Q: What does r2SCAN+rVV10 give for the etch step CF4(g) → CF2 (on 1 N) + 2 F (each on 1 Si) (CF4 breaking its C-F bond) on clean (0001) facet of β-Si₃N₄ (surface area of 1.50 nm² per cell) (remark: the surface is metastable, as it has a lower form)?
A: The F-C distance at the transition state (a bond that the reaction breaks) is 2.22 Å and the lower bound on the transition state's imaginary frequency is 83 cm-1.

Q: What does r2SCAN+rVV10 give for the etch step COF2(g) → COF (on 1 O) + F (on 1 Ti) (COF2 breaking its C-F bond) on (110)-oriented rutile TiO₂ with a bare surface (surface area of 1.15 nm² per cell) (remark: sensitive to the slab's thickness)?
A: The F-C distance at the transition state (a bond that the reaction breaks) is 1.53 Å and the lower bound on the transition state's imaginary frequency is 362 cm-1.